DFT results

BaCaLaN2 (P2/m); PET-OMat-S (machine-learned potential) (remark: doubtful: it includes the strain energy of another functional's geometry); energy of mixing from Ca2LaN2 and Ba2LaN2 in the R-3m structure: -2.732 meV/atom